Computed values

crystal & case & method & remark & result \\
\hline
α-cristobalite SiO2(101) with 4.9 single silanols per nm² & band of the symmetric C-H stretch of CH3 bonded to Si (3 modes per cell) at the reacting site before the step O-SiMe3* + InMe3 → O-InMe2* + SiMe4 (earlier: SiMe3(NMe2) binds at O-H and loses NMe2 as HNMe2), 1.6 nm² cell & GGA-PBEsol & - & mean bond distance of the stretching bonds 1.104 Å \\
bare iridium (111) substrate & band of the symmetric Ir-N stretch of N bonded to two C and two Ir (mixed with the skeletal bend at Si bonded to three C and Ir; one mode per cell) at the reacting site before the step SiMe3* → SiMe2* + Me* (earlier: SiMe3(NMe2) dissociates at its bond to NMe2), slab model with a cell area of 1.0 nm² & rev-vdW-DF2 & - & mean bond distance of the stretching bonds 2.141 Å \\
AlN(10-10), with one OH on each top Al and one H on each top N & band of the O-H stretch of OH bonded to Al (one mode per cell) at the reacting site after the step O-H* + HfCl4 → O-HfCl3* + HCl, 0.9 nm² cell & GGA-PBEsol & the product may have lower forms & mean bond distance of the stretching bonds 0.971 Å \\
Si(111), with one OH on each top Si atom & band of the Mo-Cl stretch of Cl bonded to Mo (mixed with the torsion of OH bonded to Si; skeletal bend at Mo bonded to Cl and three O; one mode per cell) at the reacting site after the step O-H* + MoO2Cl2 → O-MoO2Cl* + HCl, 1.2 nm² cell & rev-vdW-DF2 & an idealized termination; the product may have lower forms & mean bond distance of the stretching bonds 2.257 Å \\
β-Si$_3$N$_4$(10-10) with NH$_2$ and NH coverages of 4.5 and 4.5 nm⁻² & band of the antisymmetric Si-N stretch of NH bonded to two Si (one mode per cell) at the reacting site after the step N-H* + SiMe3(NMe2) → N-SiMe3* + HNMe2, slab model with a cell area of 1.3 nm² & rev-vdW-DF2 & the product may have lower forms & mean bond distance of the stretching bonds 1.747 Å \\
a-HfO$_2$ (6.7 OH/nm²) & band of the Hf-O stretch of OH bonded to two Hf (the higher in wavenumber of 2 such; 2 modes per cell) at the reacting site after the step O-HfCl3* + H2O → O-HfCl2(OH)* + HCl (earlier: HfCl4 binds at O-H and loses Cl as HCl), slab model with a cell area of 1.2 nm² & r²SCAN+rVV10 & one small patch, and a learned potential made the glass; the product may have lower forms & mean bond distance of the stretching bonds 2.099 Å; Cartesian harmonic force constant k coupling the two atoms along their bond 9.4 eV/Å² \\
bare molybdenum (110) substrate & band of the Mo-O stretch of O bonded to C and three Mo (the higher in wavenumber of 2 such; one mode per cell) at the reacting site before the step OMe* + H* → MeOH (earlier: MeOH dissociates at a bond to H), slab model with a cell area of 1.1 nm² & GGA-PBEsol & - & mean bond distance of the stretching bonds 2.115 Å \\
bare Ru(0001) & band of the symmetric Ru-Si stretch of Si bonded to two C and three Ru (mixed with the motion of the slab's own bonds; one mode per cell) at the reacting site after the step SiMe3* → SiMe2* + Me* (earlier: SiMe3(NMe2) dissociates at its bond to NMe2), 1.0 nm² cell & GGA-PBEsol & the product may have lower forms & mean bond distance of the stretching bonds 2.394 Å \\